Simulation summary

1. clean NiAl(110) surface, ordered monolayer of the alkyne C10H18 (R-C≡CH → RCC* + ½ H2, R = octyl), molecular coverage 4.33 nm⁻², 1 per periodic cell: optB88-vdW on rev-vdW-DF2 geometries (remark: this kind of calculation missed its lab check; such changes were mostly too negative; noisy by about 0.05 eV) work function shift ΔΦ on coating -1.36 eV
2. bare Au(111), ordered monolayer of the carboxylic acid C7HF5O2 (R-COOH → RCOO* + ½ H2, R = pentafluorophenyl), 2.75 molecules per nm², 1 per cell: rev-vdW-DF2 (remark: this kind of calculation missed its lab check; such changes were mostly too negative; without the herringbone reconstruction) work function shift ΔΦ on coating 0.55 eV
3. bare Pt(111), ordered monolayer of the phosphonic acid C18H39O3P (R-PO(OH)2 → RPO3* + H2, R = octadecyl), 5 molecules per nm², 1 per cell: rev-vdW-DF2 (remark: this kind of calculation missed its lab check; such changes were mostly too negative) work function shift ΔΦ on coating -1.78 eV
4. hydroxylated wurtzite ZnO(0001), with 5.6 bridging OH per nm², ordered monolayer of the aminosilane C12H29NSi (O-H* + R-SiMe2(NMe2) → O-SiMe2R* + HNMe2, R = octyl), molecular coverage 2.22 nm⁻², 2 per periodic cell: rev-vdW-DF2 (remark: this kind of calculation missed its lab check; the polar slab has an unscreened field; such changes were mostly too negative) vacuum level shift ΔE_vac on coating, excluding band bending 0.66 eV
5. bare rutile GeO2(110), ordered monolayer of the phosphonic acid C4H11O3P (R-PO(OH)2 → RPO3H* + H*, R = butyl, H* on a surface anion), 2.8 molecules per nm², 1 per cell: optB88-vdW on rev-vdW-DF2 geometries (remark: this kind of calculation missed its lab check; sensitive to the slab's thickness; such changes were mostly too negative) vacuum level shift ΔE_vac on coating, excluding band bending -2.36 eV
6. (111) face of bare iridium, ordered monolayer of the phosphonic acid C18H39O3P (R-PO(OH)2 → RPO3* + H2, R = octadecyl), molecular coverage 5.24 nm⁻², 1 per periodic cell: BEEF-vdW on rev-vdW-DF2 geometries (remark: this kind of calculation missed its lab check; such changes were mostly too negative) work function shift ΔΦ on coating -1.82 eV
7. pristine (0001) surface of hexagonal La2O3, ordered monolayer of the thiol C4H10S (R-SH → RS* + H*, R = butyl, H* on a surface anion), molecular coverage 4.99 nm⁻², 2 per periodic cell: BEEF-vdW on rev-vdW-DF2 geometries (remark: this kind of calculation missed its lab check; such changes were mostly too negative; includes a rearrangement of the surface) vacuum level shift ΔE_vac on coating, excluding band bending 0.05 eV
8. (111) face of bare silver, ordered monolayer of the alkyne C14H26 (R-C≡CH → RCC* + ½ H2, R = dodecyl), molecular coverage 3.97 nm⁻², 2 per periodic cell: rev-vdW-DF2 (remark: this kind of calculation missed its lab check; such changes were mostly too negative) work function shift ΔΦ on coating -1.36 eV
9. β-Ga2O3, clean (010) surface, ordered monolayer of the thiol C18H38S (R-SH → RS* + H*, R = octadecyl, H* on a surface anion), molecular coverage 2.91 nm⁻², 2 per periodic cell: r2SCAN+rVV10 on rev-vdW-DF2 geometries (remark: this kind of calculation missed its lab check; such changes were mostly too negative) vacuum level shift ΔE_vac on coating, excluding band bending -1.03 eV
10. bare Ni(111), ordered monolayer of the phosphonic acid C11H25O4P (R-PO(OH)2 → RPO3H* + ½ H2, R = 11-hydroxyundecyl), 4.81 molecules per nm², 1 per cell: r2SCAN+rVV10 on rev-vdW-DF2 geometries (remark: this kind of calculation missed its lab check; such changes were mostly too negative) work function shift ΔΦ on coating -0.60 eV
11. bare rutile SnO2(110), ordered monolayer of the phosphonic acid C10H6F17O3P (R-PO(OH)2 → RPO3H* + H*, R = 1H,1H,2H,2H-perfluorodecyl, H* on a surface anion), molecular coverage 2.33 nm⁻², 1 per periodic cell: rev-vdW-DF2 (remark: this kind of calculation missed its lab check; sensitive to the slab's thickness; such changes were mostly too negative; protons moved, so the layer isn't quite the equation's product) vacuum level shift ΔE_vac on coating, excluding band bending 0.00 eV
12. (0001) face of bare rhenium, ordered monolayer of the amine C4H11N (R-NH2 → RNH2*, R = butyl), molecular coverage 4.36 nm⁻², 2 per periodic cell: BEEF-vdW on rev-vdW-DF2 geometries (remark: this kind of calculation missed its lab check; such changes were mostly too negative) work function shift ΔΦ on coating -2.74 eV
13. clean RuAl(110) surface, ordered monolayer of the sulfonic acid C18H38O3S (R-SO3H → RSO3* + ½ H2, R = octadecyl), molecular coverage 3.19 nm⁻², 2 per periodic cell: optB88-vdW on rev-vdW-DF2 geometries (remark: this kind of calculation missed its lab check; r2SCAN+rVV10's magnetism here may be an artefact; such changes were mostly too negative; noisy by about 0.05 eV) work function shift ΔΦ on coating -0.93 eV
14. adsorbate-free monoclinic WO3(001) surface, ordered monolayer of the carboxylic acid C8H8O2 (R-COOH → RCOO* + H*, R = benzyl, H* on a surface anion), molecular coverage 1.84 nm⁻², 1 per periodic cell: rev-vdW-DF2 (remark: this kind of calculation missed its lab check; such changes were mostly too negative; protons moved, so the layer isn't quite the equation's product) vacuum level shift ΔE_vac on coating, excluding band bending -1.28 eV
15. (111) face of bare palladium, ordered monolayer of the phosphonic acid C8H19O3P (R-PO(OH)2 → RPO3H* + ½ H2, R = octyl), molecular coverage 5.09 nm⁻², 1 per periodic cell: optB88-vdW on rev-vdW-DF2 geometries (remark: this kind of calculation missed its lab check; r2SCAN+rVV10's magnetism here may be an artefact; such changes were mostly too negative; noisy by about 0.05 eV) work function shift ΔΦ on coating -1.62 eV
16. clean MgO(100) surface, ordered monolayer of the alcohol C18H38O (R-OH → RO* + H*, R = octadecyl, H* on a surface anion), molecular coverage 3.79 nm⁻², 1 per periodic cell: r2SCAN+rVV10 on rev-vdW-DF2 geometries (remark: this kind of calculation missed its lab check; such changes were mostly too negative; protons moved, so the layer isn't quite the equation's product) vacuum level shift ΔE_vac on coating, excluding band bending -0.46 eV
17. (111) face of bare aluminum, ordered monolayer of the amine C4H11N (R-NH2 → RNH2*, R = butyl), molecular coverage 4.15 nm⁻², 2 per periodic cell: r2SCAN+rVV10 on rev-vdW-DF2 geometries (remark: this kind of calculation missed its lab check; such changes were mostly too negative; a thicker slab binds a little more weakly; its size may be too small, as electrons may leak into the layer) work function shift ΔΦ on coating -2.64 eV
18. pristine (101) face of TiO2 in the anatase structure, ordered monolayer of the sulfonic acid C10H5F17O3S (R-SO3H → RSO3* + H*, R = 1H,1H,2H,2H-perfluorodecyl, H* on a surface anion), molecular coverage 2.58 nm⁻², 1 per periodic cell: optB88-vdW on rev-vdW-DF2 geometries (remark: this kind of calculation missed its lab check; such changes were mostly too negative) vacuum level shift ΔE_vac on coating, excluding band bending 0.06 eV
19. (111) face of bare rhodium, ordered monolayer of the thiol C7H8S (R-SH → RS* + ½ H2, R = benzyl), molecular coverage 4.02 nm⁻², 2 per periodic cell: r2SCAN+rVV10 on rev-vdW-DF2 geometries (remark: this kind of calculation missed its lab check; such changes were mostly too negative) work function shift ΔΦ on coating -1.52 eV
20. bare tetragonal W2N(001), of the β-Mo2N type, ordered monolayer of the amine C4H11N (R-NH2 → RNH2*, R = butyl), 3.64 molecules per nm², 2 per cell: r2SCAN+rVV10 on rev-vdW-DF2 geometries (remark: this kind of calculation missed its lab check; such changes were mostly too negative) work function shift ΔΦ on coating -2.02 eV
21. bare TiC(100), ordered monolayer of the phosphonic acid C6H7O3P (R-PO(OH)2 → RPO3H* + ½ H2, R = phenyl), 4.29 molecules per nm², 2 per cell: BEEF-vdW on rev-vdW-DF2 geometries (remark: this kind of calculation missed its lab check; such changes were mostly too negative) work function shift ΔΦ on coating -0.36 eV
22. (100) face of bare copper, ordered monolayer of the alkyne C12H5F17 (R-C≡CH → RCC* + ½ H2, R = 1H,1H,2H,2H-perfluorodecyl), molecular coverage 3.16 nm⁻², 1 per periodic cell: r2SCAN+rVV10 on rev-vdW-DF2 geometries (remark: this kind of calculation missed its lab check; such changes were mostly too negative) work function shift ΔΦ on coating 0.08 eV
23. bare Ru(10-10), ordered monolayer of the carboxylic acid C13H26O2 (R-COOH → RCOO* + ½ H2, R = dodecyl), 4.36 molecules per nm², 1 per cell: r2SCAN+rVV10 on rev-vdW-DF2 geometries (remark: this kind of calculation missed its lab check; such changes were mostly too negative) work function shift ΔΦ on coating -1.38 eV
24. clean GaN(10-10) surface, ordered monolayer of the carboxylic acid C7HF5O2 (R-COOH → RCOO* + H*, R = pentafluorophenyl, H* on a surface anion), molecular coverage 3.04 nm⁻², 1 per periodic cell: r2SCAN+rVV10 on rev-vdW-DF2 geometries (remark: this kind of calculation missed its lab check; such changes were mostly too negative) vacuum level shift ΔE_vac on coating, excluding band bending -0.36 eV
25. bare TiN(100), ordered monolayer of the thiol C6H5F9S (R-SH → RS* + ½ H2, R = 1H,1H,2H,2H-perfluorohexyl), 2.8 molecules per nm², 1 per cell: BEEF-vdW on rev-vdW-DF2 geometries (remark: this kind of calculation missed its lab check; such changes were mostly too negative) work function shift ΔΦ on coating 1.53 eV
26. adsorbate-free monoclinic HfO2(-111) surface, ordered monolayer of the carboxylic acid C7HF5O2 (R-COOH → RCOO* + H*, R = pentafluorophenyl, H* on a surface anion), molecular coverage 2.29 nm⁻², 1 per periodic cell: rev-vdW-DF2 (remark: this kind of calculation missed its lab check; such changes were mostly too negative) vacuum level shift ΔE_vac on coating, excluding band bending -0.58 eV
27. clean AlN(10-10) surface, ordered monolayer of the thiol C11H24OS (R-SH → RS* + H*, R = 11-hydroxyundecyl, H* on a surface anion), molecular coverage 2.59 nm⁻², 2 per periodic cell: r2SCAN+rVV10 on rev-vdW-DF2 geometries (remark: this kind of calculation missed its lab check; such changes were mostly too negative) vacuum level shift ΔE_vac on coating, excluding band bending -0.95 eV
28. H-passivated Si(110) surface with one H per top-layer Si, ordered monolayer of the alkene C6H12 (Si-H* + R-CH=CH2 → Si-CH2CH2R*, R = butyl), molecular coverage 3.19 nm⁻², 2 per periodic cell: BEEF-vdW on rev-vdW-DF2 geometries (remark: this kind of calculation missed its lab check; such changes were mostly too negative) vacuum level shift ΔE_vac on coating, excluding band bending -0.54 eV
29. bare CoSi2(111), ending in a Si-Co-Si trilayer, ordered monolayer of the phosphonic acid C12H27O3P (R-PO(OH)2 → RPO3H* + ½ H2, R = dodecyl), molecular coverage 3.28 nm⁻², 2 per periodic cell: r2SCAN+rVV10 on rev-vdW-DF2 geometries (remark: this kind of calculation missed its lab check; such changes were mostly too negative) work function shift ΔΦ on coating -1.25 eV
30. bare ZrN(100), ordered monolayer of the amine C8H19N (R-NH2 → RNH2*, R = octyl), 4.77 molecules per nm², 1 per cell: rev-vdW-DF2 (remark: this kind of calculation missed its lab check; such changes were mostly too negative; its size may be too small, as electrons can leak through the layer) work function shift ΔΦ on coating -1.09 eV
31. (110) face of bare tantalum, ordered monolayer of the phosphonic acid C6H7O3P (R-PO(OH)2 → RPO3* + H2, R = phenyl), molecular coverage 3.72 nm⁻², 2 per periodic cell: BEEF-vdW on rev-vdW-DF2 geometries (remark: this kind of calculation missed its lab check; such changes were mostly too negative) work function shift ΔΦ on coating -2.64 eV
32. clean Ta-terminated θ-TaN(0001), ordered monolayer of the carboxylic acid C5H10O2 (R-COOH → RCOO* + ½ H2, R = butyl), molecular coverage 4.48 nm⁻², 1 per periodic cell: optB88-vdW on rev-vdW-DF2 geometries (remark: this kind of calculation missed its lab check; such changes were mostly too negative; noisy by about 0.05 eV; a carboxylate has bent over, and binds through its carbon too) work function shift ΔΦ on coating -2.32 eV